formula  system  theory  remark  result
hydroxylated α-cristobalite SiO$_{2}$(101) with 4.9 single silanols per nm²  reaction O-SiMe3* + Sn(NMe2)4 → O-Sn(NMe2)3* + SiMe3(NMe2) (inhibitor's displacement; following O-H* + SiMe3(NMe2) → O-SiMe3* + HNMe2; the grafted Si is bonded to one O of the surface), cell cross-section 1.63 nm² parallel to the surface  r2SCAN+rVV10  not checked against measurements  adsorption energy before reaction, E(adsorbed) − E(separated) -1.32 eV; reaction energy after desorption of the gaseous product, relative to the separated reactants -0.41 eV; reaction energy for the lowest-energy site found, between separated reactants and separated products -0.49 eV; reaction energy from separated reactants to adsorbed products, before desorption -0.27 eV
Si(111), with one H on each top Si atom  etch step (*Si)3SiH + H2(g) → (*Si)2SiH2 + *SiH (H2 breaking the Si-Si back bond), 1.15 nm² cell  HSE06-D3(BJ)//r2SCAN+rVV10  not checked against measurements  E$_{ads}$ of the reactant prior to reaction (more negative = stronger binding) -0.04 eV; reaction energy referenced to the separated reactants 0.81 eV